Simulation summary

rhombohedral CuNbCl₆ (R3, rhombohedral) by r2SCAN+rVV10 -> heat of formation -1.34 eV/atom
monoclinic Sr₂CaWO₆ by hybrid DFT (HSE06) -> heat of formation -2.84 eV/atom
ErZnF5 (C2/c) by DFT (r2SCAN) -> heat of formation -3.63 eV/atom
monoclinic LiAgFeF₆ (C2, monoclinic) by r2SCAN+U -> heat of formation -2.25 eV/atom
monoclinic Cr₂VS₄ (C2/m, monoclinic) by DFT (r2SCAN) -> heat of formation -1.16 eV/atom
Fe2BO4 (Fd-3m) by r2SCAN+U -> heat of formation -1.80 eV/atom
orthorhombic CsCuZrS₃ (Cmcm, orthorhombic) by r2SCAN+rVV10 -> heat of formation -1.52 eV/atom
rhombohedral Hg₄AsSeBr (R3m, rhombohedral) by r2SCAN+rVV10 -> heat of formation -0.17 eV/atom